Computed values

| Compound | Space group | Case | Functional | Remark | Substitution energy [eV] |
|---|---|---|---|---|---|
| PtCu3 | Pm-3m | Pb substituting for Pt, 1 in 8 | BEEF-vdW | doubtful: it includes the strain energy of another functional's geometry | 1.27 |
| Cu6ZnO8 | I4/mmm | Se substituting for O, 1 in 16 | HSE06 | - | 2.21 |
| HfS3 | P21/m | Al substituting for Hf, 1 in 8 | MACE-MPA-0+D3(BJ) (machine-learned potential) | - | 3.42 |
| ordered Hf0.5Ti1.5NbC3 | #12 | substitutional B impurity at the C site (site 2 of 2), 1 in 18 | PBEsol | - | 0.65 |
| TaMo3Se8 | #25 | substitutional Cl impurity at the Se site (site 3 of 4), 1 in 16 | r2SCAN | doubtful: it includes the strain energy of another functional's geometry | 0.36 |
| CrRu3 | #187 | substitutional Mo impurity at the Cr site, 1 in 9 | r2SCAN | - | -0.36 |
| RbEuS2O8 | #15 | substitutional N impurity at the O site (site 2 of 4), 1 in 32 | PBEsol | - | 4.85 |
| CaPd6Sn6 | #12 | substitutional Sb impurity at the Sn site (site 2 of 3), 1 in 12 | HSE06 | - | 0.27 |
| Co3Pt2Ni3 | #115 | substitutional Fe impurity at the Co site (next to 2 Co, 6 Ni and 4 Pt), 1 in 12 | r2SCAN | doubtful: it includes the strain energy of another functional's geometry | -0.40 |
| CuBC4N4 | #215 | substitutional Hf impurity at the Cu site, 1 in 4 | SCAN+rVV10 | doubtful: it includes the strain energy of another functional's geometry | 0.63 |
| Ca2Ru2O7 | #141 | substitutional Zn impurity at the Ru site, 1 in 8 | SevenNet-0 (machine-learned potential) | - | 1.05 |
| La3Pd2CuAl3 | #157 | substitutional Gd impurity at the La site, 1 in 9 | PBEsol | - | -0.16 |
| Nb3S4 | #176 | substitutional Ni impurity at the Nb site, 1 in 12 | r2SCAN | - | 2.12 |
| orpiment (As2S3) | P21/c | Sb substituting for As (site 2 of 2), 1 in 16 | r²SCAN+D3(BJ) | - | -0.23 |
| Y4RhAl | F-43m | Ag substituting for Rh, 1 in 4 | HSE06 | - | 2.04 |
| L12 Pd3Sn | - | substitutional Al impurity at the Pd site, 1 in 24 | r2SCAN | - | -0.32 |